r²SCAN predicts that trigonal hafnium molybdenum nitride HfMoN2 (P-3m1) ((11-20) biaxial strain, ε = -1.6%) has an a-axis lattice constant of 2.933 Å, a c-axis lattice parameter of 5.660 Å, a ρ_calc of 11.75 g cm⁻³, an average nearest-neighbor distance of 2.209 Å, a shortest Hf–X distance (X in the first shell) of 2.219 Å and a maximum distance from Hf to its first-shell neighbors of 2.224 Å.
PBE+D3(BJ) gives orthorhombic VSClBr (Imm2) an a-axis lattice constant of 3.545 Å, a cell length b of 4.465 Å, a c-axis lattice parameter of 11.34 Å, a ρ_calc of 3.671 g cm⁻³ and an average nearest-neighbor distance of 2.351 Å.
r²SCAN predicts that rhombohedral InBP2 (R3m) has an a-axis lattice constant of 3.670 Å, a c-axis lattice parameter of 18.79 Å, a ρ_calc of 4.264 g cm⁻³ and an average nearest-neighbor distance of 2.127 Å.
PBEsol gives Y6AlGaC2 (Fm-3m) an a-axis lattice constant of 9.643 Å, a ρ_calc of 4.846 g cm⁻³ and an average nearest-neighbor distance of 2.611 Å.
LDA predicts that monoclinic titanium nickel silicide Ti3NiSi4 (Pm) has an a-axis lattice constant of 4.905 Å, a cell length b of 3.817 Å, a c-axis lattice parameter of 5.914 Å, a ρ_calc of 4.837 g cm⁻³, an average nearest-neighbor distance of 2.407 Å and a lattice angle β of the conventional cell of 102.7 deg.
PBEsol predicts that PtNiSi (P63/mmc) (at 10 GPa) has an a-axis lattice constant of 3.936 Å, a c-axis lattice parameter of 5.337 Å, a ρ_calc of 13.07 g cm⁻³, an average nearest-neighbor distance of 2.393 Å, a shortest Ni–X distance (X in the first shell) of 2.273 Å and a maximum distance from Ni to its first-shell neighbors of 2.273 Å.
PBE+U predicts that AuCoF3 (R-3c) has an a-axis lattice constant of 5.753 Å and a c-axis lattice parameter of 13.99 Å.
r²SCAN gives tetragonal ordered PbZr0.5Ti0.5O3 (P4/mmm) an a-axis lattice constant of 4.069 Å, a c-axis lattice parameter of 8.056 Å, a ρ_calc of 8.084 g cm⁻³ and an average nearest-neighbor distance of 2.146 Å.